Cu2CdSiTe3Se (space group No. 8) / MACE-MPA-0 (machine-learned potential) / formation energy -0.2 eV/atom
PtPdNi2Si2 (space group No. 99), +1.6% uniaxial strain along [001] / OFR2 / density of states within about 0.2 eV of the Fermi level 0.170 states/eV per atom / energy relative to the unstrained cell 2.466 meV/atom / uniaxial stress, positive in tension 4.041 GPa
Ti2W3N5 (space group P-6m2) / PET-MAD-S 1.6 (machine-learned potential) / formation energy -1.0 eV/atom
AuAlS2 (space group No. 122) / PBEsol / hole mass (harmonic mean over directions) 0.437 m_e
MgAgGaSe3 (space group No. 8) / PBEsol (remark: doubtful: the gap is so narrow that the bands may be inverted) / mean electron effective mass 0.08 m_e
NaAgF2 (space group No. 194) / TASK / calculated band gap 3.1 eV
TiRhPt (space group No. 194) / r2SCAN / phonon-limited resistivity at 300 K 45 μΩ cm
Ba2CuAgN (space group P4/mmm) / PBEsol / lowest optical phonon at the zone centre (negative if imaginary) 42.27 cm⁻¹
BaPb2SrO4 (space group Cmmm) / MACE-MPA-0 (machine-learned potential) / formation energy -1.9 eV/atom
MoGeSi (space group No. 189) / HSE06 / density of states within about 0.2 eV of the Fermi level 0.458 states/eV per atom
Ba2Zn2AsSbF2 (space group No. 99), -0.5% uniaxial strain along [100] / r2SCAN (remark: doubtful: the k-mesh, or the interpolation on it, may be too coarse) / lowest optical phonon at the zone centre (negative if imaginary) -52.77 cm⁻¹
GaAl2P2Sb (space group No. 119), -1.2% uniaxial strain along [001] / vdW-DF-cx / energy relative to the unstrained cell 0.747 meV/atom / uniaxial stress, positive in tension -0.851 GPa
Cd3Be3Se5Te (space group P3m1) / r2SCAN / hole mass (harmonic mean over directions) 0.398 m_e
ordered Sn0.125Si0.875 (space group No. 146) / PET-OMat-S (machine-learned potential) / volume 20 Å³/atom
CsLi2BiBr6 (space group No. 148), +1% biaxial strain in the (10-10) plane, other dimensions held / PBEsol / lowest optical phonon at the zone centre (negative if imaginary) 29.99 cm⁻¹ / mean electronic relative permittivity 3.288 / long-wavelength refractive index (mean over directions) 1.813
Hf2RuN3 (space group No. 71) / r2SCAN / formation energy -1.2 eV/atom